Te₃Se₃ (Cm), (22-1) surface plane / r2SCAN+rVV10 (remark: perhaps lowered by a distortion) / γ_surf 0.10 J m-2